Computed values

Within r²SCAN, a Ga atom (bonded to 5 O at 1.85 to 2.15 Å) in Ga₂O₃ with an amorphous structure (pristine, quenched model 1) (remark: such values missed their lab check; a learned potential made the glass) is found to have a ⁷¹Ga NMR quadrupolar coupling parameter C_Q of 17.5 MHz and an EFG asymmetry parameter η of 0.37.

The reaction WF6 → WF5* + F* on a-Al₂O₃ with an OH site density of 7.2 sites/nm² (at a gas pressure of 10 Pa, in a 1.11 nm² simulation cell) was studied in transition-state theory on HSE06-D3(BJ)//r2SCAN+rVV10 (remark: r2SCAN+rVV10 missed its lab check on sticking probabilities; a higher saddle may lie on the way; includes a surface proton's move; one patch of a glass that a learned potential made; other bonds change too; the saddle may be that of another motion; the slab has a lower form), where its decadic logarithm of the rate coefficient in s⁻¹ for reaction out of the adsorbed state at 250 °C equals 10.0.

A substitutional chromium impurity at the hafnium site in monoclinic hafnium dioxide (charge +1, spin 1/2, about C1 symmetry, nucleus: Hf with 7 O at 2.05 to 2.28 Å, 3.32 Å from the atom with the most spin) was studied in DD-PBE0 on HSE06 geometries, where its spin-up minus spin-down electron count in the atom's Voronoi cell equals 0.003 electrons.

Within ωB97M-V//ωB97X-D3(BJ), the gas-phase reaction HfCpCl3 + cyclo[CH2SiH2CH2SiH2] → Hf(CH2SiH2CH2SiH2(cyclo[CHCHCHCHCH]))Cl3 (second reactant: a molecular model of a carbosilane ring of two Si; surface modeled: a low-k organosilicate) (remark: not checked against measurements; the new group bends back onto the metal, which a surface may not allow) is found to have a heat of reaction ΔH at 298 K of 72.9 kJ mol⁻¹, a molar Gibbs energy change on reaction at 100 °C and a pressure of 1 bar of 138.8 kJ mol⁻¹, a molar Gibbs energy change on reaction at 200 °C and a pressure of 1 bar of 157.7 kJ mol⁻¹, a molar Gibbs energy change on reaction at 300 °C and a pressure of 1 bar of 176.6 kJ mol⁻¹ and a molar Gibbs energy change on reaction at 400 °C and a pressure of 1 bar of 195.5 kJ mol⁻¹.

The reaction toluidine → C7H8N* + H* (by N-H scission; toluidine = p-toluidine) on bare Ru(0001) slab (at a gas pressure of 10 Pa, in a 1.01 nm² simulation cell) was studied in transition-state theory on rev-vdW-DF2//r2SCAN+rVV10 (remark: this method missed its lab check on sticking probabilities; assumes that the H is carried off; with estimated vibrations), where its log₁₀ of the net reaction rate per surface site (s⁻¹) at 150 °C, side reactions ignored equals 4.2, its log₁₀ of the net reaction rate per surface site (s⁻¹) at 250 °C, side reactions ignored equals 4.3, its log₁₀ of the net reaction rate per surface site (s⁻¹) at 350 °C, side reactions ignored equals 4.3 and its log₁₀ of the net reaction rate per surface site (s⁻¹) at 450 °C, side reactions ignored equals 4.3.

a Si dangling bond backed by two C and one N near the nitrided SiO2/4H-SiC(11-20) interface (0.6 Å into the 4H-SiC from interface 1, total charge +1, reaction: Si-H + H in a bond of the channel → bare Si + H2) was studied in HSE (remark: one path at one site in one model; the bonds that change differ from those named; this method missed its lab check), where its forward reaction barrier equals 0.82 eV, its reverse reaction barrier equals 1.00 eV and its reaction energy equals -0.18 eV.

the gas-phase dissociation W(iPr)Cl5 → WCl5 + iPr was studied in PBE0-D3(BJ)//ωB97X-D3(BJ) (remark: not checked against measurements), where its 0 K bond dissociation energy equals 0.76 eV.

Within r²SCAN, an extra Rh atom in amorphous Ta50C25N25 (relaxed from the largest voids, mean over sites) (remark: this method missed its lab check; a learned potential made the glass; the glass settled further at some sites; single hops understate the barrier to diffusion) is found to have a min Em (single hop) of 1.66 eV and an E_sol at the saddle point of the easiest hop, referenced to bulk Rh of 1.69 eV.